Formula & Space group & Method & Bulk modulus B [GPa] \\
\hline
BaNSSnThY & No. 129 & r2SCAN+rVV10 & 66 \\
Lu3AlO6 & Cmc21 & r²SCAN & 166 \\
HfZrO4 & P21/c & r²SCAN & 220 \\
ordered CaTe$_{0.5}$Se$_{0.5}$ & No. 227 & r2SCAN+rVV10 & 47 \\
NiAs-type CuSn & - & r²SCAN & 90 \\
Ir$_4$Ni$_3$Sn$_2$Te$_6$ & No. 164 & r2SCAN+rVV10 & 113 \\
AgPd$_3$Sn$_4$ & No. 194 & r²SCAN & 101 \\
Al2WO6 & Pnma & r²SCAN & 139 \\